Calculated properties

Calculations on CuIn$_3$SnP$_4$ [R3m, no. 160] with r2SCAN+rVV10 yield a bulk modulus of 64 GPa. With DFT (PBE), we obtain for beryllium chromite [Fd-3m, no. 227] a bulk modulus of 195 GPa. With DFT (PBE), we obtain for cubic magnesium hexafluorozirconate a bulk modulus of 73 GPa. Calculations on Cr$_2$BeB$_2$ [P4/mbm, no. 127] with r2SCAN meta-GGA yield a bulk modulus of 267 GPa. Calculations on TiVNi4Be2 [P4/mmm] with r2SCAN meta-GGA yield a bulk modulus of 187 GPa. With DFT (PBE), we obtain for WIr [P4/mmm, no. 123] a bulk modulus of 337 GPa. Calculations on TiNb$_2$InB$_4$ [P-6m2, no. 187] with DFT (PBE) yield a bulk modulus of 200 GPa. Calculations on Y$_4$Cu$_3$Al$_5$ [Amm2, no. 38] with r2SCAN meta-GGA yield a bulk modulus of 87 GPa.